Calculated properties

compound	space group	system	functional	remark	result
trigonal iron gallium boride Fe6Ga2B	P31m	Vac_Fe⁰ (9-fold site), 27-atom cell, from the pure elements	HSE06	doubtful: it includes the strain energy of another functional's geometry	defect formation enthalpy ΔHf 1.30 eV
PdNb2S6	C2/m	P substituting for S (site 1 of 3), 1 in 18	HSE06+D3(BJ)	-	density of states within about 0.4 eV of the Fermi energy 0.093 states/eV per atom